Simulation summary

We ran r2SCAN on Sc2Zn3Si [Fmmm] and found that its electronic DOS in a window of about ±0.4 eV centered on the Fermi energy is 0.519 states/eV per atom.